Calculated properties

We ran rev-vdW-DF2 on LaPtPb2Si (I4mm) (remark: without LO-TO splitting) and found that its highest Γ-point phonon frequency is 387 cm^-1.
We ran PET-OMat-S (machine-learned potential) on In2Au2S3Te (C2) (remark: without LO-TO splitting) and found that its highest Γ-point phonon frequency is 324 cm^-1.
When GaAlZnCu4Mn (P4/mmm) is calculated with MACE-MPA-0 (machine-learned potential) (remark: without LO-TO splitting), the highest Γ-point phonon frequency is 279 cm^-1.
When germanium carbide (GeC) (P6_3/mmc) (ε = -3.6% along [0001], all other strain components zero) is calculated with GFN1-xTB (tight binding) (remark: doubtful: it relaxed to a cell whose proportions differ from the given one's by over 8%; without LO-TO splitting), the highest Γ-point phonon frequency is 809 cm^-1.
When U2N2Te (P-3m1) is calculated with DFT-PBEsol (remark: without LO-TO splitting), the highest Γ-point phonon frequency is 430 cm^-1.
When GaPb2BaO4F (I4/mcm) is calculated with SevenNet-l3i5+D3(BJ) (machine-learned potential) (remark: without LO-TO splitting), the highest Γ-point phonon frequency is 596 cm^-1.
We ran DFT-PBEsol on Ni2Co3Ba (P6/mmm) (remark: without LO-TO splitting) and found that its highest Γ-point phonon frequency is 246 cm^-1.
We ran PET-OMat-S (machine-learned potential) on PdRuSb (F-43m) (remark: without LO-TO splitting) and found that its highest Γ-point phonon frequency is 213 cm^-1.